Calculated properties

## hydroxylated α-cristobalite SiO₂(101) (4.9 OH/nm², single silanols), etch step (*CH2)Si(CH3)3 + HF(g) + NH3(g) → *CH3 + NH3(g) + SiF(CH3)3(g) (HF breaking the last Si-C back bond, with NH3 as the proton's relay), in-plane cell area of 1.63 nm²
r2SCAN+rVV10 results
ZPE correction to the coadsorption energy of both molecules before reaction: 0.16 eV
zero-point energy correction to the reaction energy from separated reactants to separated products: 0.10 eV